{"formula": "monoclinic IrGa14Bi8TlO36", "sg": "No. 3", "xc": "r²SCANh", "calculated band-gap energy [eV]": 2.25}